Calculations on rhombohedral FeBi₂LaO₆ in R3, rhombohedral with DFT-PBEsol yield a max. atomic spin moment m_s of 3.691 Bohr magnetons.
Calculations on Ca3Sr in Pm-3m with DFT-r2SCAN (remark: doubtful) yield a Fermi velocity averaged over the Fermi surface of 3.503 10⁵ m/s.
Calculations on a Hf_Zr⁰ center in orthorhombic TiZr₂HfO₈ in C222, orthorhombic (supercell of 36 atoms) with DFT-r2SCAN yield a mean outward displacement of first-shell atoms from the defect site of -0.013 Å and a maximum atomic displacement in the host lattice of 0.024 Å.
With DFT-HSE06, we obtain for the tetragonal ordered HgSe₀.₈Te₀.₂(100) surface in I4̄m2, tetragonal (4.4 Å slab) a theoretical band gap E_g of 1.75 eV.
With DFT-PBE, we obtain for a P_Sb center in AlSb (substitution level 1/16) a ΔE_sub of -0.57 eV.
With DFT-PBE, we obtain for a V_As⁰ center (site 4 of 6) in monoclinic AlB₅As₆ in Pm, monoclinic (24-atom supercell, referenced to the pure elements) (remark: doubtful: it includes the strain energy of another functional's geometry) an energy of formation of 1.61 eV.
Calculations on orthorhombic CdZnBe₂Se₃Te in Pmm2, orthorhombic with PBE0@PBE yield a theoretical band gap E_g of 2.48 eV.
Calculations on the tetragonal NbZrCN(110) surface in P4/mmm, tetragonal (6.9 Å slab) with rSCAN yield a vacuum work function of 2.97 eV.
Calculations on a neutral Co vacancy in Co in I4/mmm (under +2.4% of biaxial strain in the (001) plane, 27-atom cell, from the pure elements) with EAM (force field) yield an energy of formation of 1.67 eV. Experiment gives Co (P63/mmc) a vacancy formation energy of 1.34 eV (positron angular correlation).
Calculations on monoclinic SnZnAg₂O₄ in C2/m, monoclinic with DFT-PBE yield a theoretical band gap E_g of 0.20 eV.
With DFT-PBEsol, we obtain for monoclinic Ga₃In₃As₂PSb₃ in Pm, monoclinic a heat of formation of -0.14 eV/atom.
Calculations on a 2D sheet of rhombohedral GaS in R3̄m, rhombohedral (2 ML) with DFT (LDA) yield an electron affinity χ of 4.08 eV.
With DFT-PBE, we obtain for the orthorhombic VTa₂C₃(001) surface in Immm, orthorhombic (14.0 Å slab) a vacuum work function of 4.01 eV.
With DFT-PBE, we obtain for orthorhombic Al₄AsP₂Sb in Amm2, orthorhombic a mean atomic volume of 23.7 A^3/atom.
Calculations on tetragonal TiHf₃C₂N₂ in P4mm, tetragonal with DFT-PBE yield an a-axis lattice constant of 3.218 Å and a lattice parameter c of 9.056 Å.
With DFT (LDA), we obtain for monoclinic AuLi₃H₄O₄ in Cm, monoclinic (remark: doubtful: it includes the strain energy of another functional's geometry) a heat of formation of -1.44 eV/atom.
With DFT-r2SCAN, we obtain for a Hg_Al center in tetragonal AlIn₂ScN₄ in P4̄2m, tetragonal (substitution level 1/4) a ΔE_sub of 6.41 eV.
Calculations on GaAl4As3Sb2 in Cm with DFT-r2SCAN yield an a-axis lattice constant of 7.194 Å, a length of lattice vector b of 20.75 Å and a lattice parameter c of 4.155 Å.
With DFT (LDA), we obtain for the orthorhombic ordered PtGe₀.₅Si₀.₅(100) surface in Pmn2₁, orthorhombic (7.2 Å slab) an average DOS within approximately ±0.2 eV of the Fermi level of 0.393 states/eV per atom.
With DFT-PBE, we obtain for a P_C center (next to 6 Nb) in trigonal AlNbHfC in P3̄m1, trigonal (substitution level 1/8) a ΔE_sub of 0.92 eV.
With DFT-PBEsol, we obtain for the hexagonal CdS(101̄0) surface in P6₃/mmc, hexagonal (13.2 Å slab) an IP of 5.75 eV. Measurements on CdS (phase not stated) find an ionisation energy of 7.26 eV (photothreshold).
With DFT-PBE, we obtain for the orthorhombic ordered Sn₀.₅Ge₀.₅O₂(010) surface in Cmmm, orthorhombic (13.1 Å slab) an IP of 7.42 eV.
With DFT-PBEsol, we obtain for Al3BP4 in P-43m (remark: doubtful) a static dielectric constant κ of 11.4.
With PBE+D3(BJ), we obtain for monoclinic Ga₃In₃As₅P in Cm, monoclinic (remark: doubtful: it includes the strain energy of another functional's geometry) a heat of formation of -0.21 eV/atom.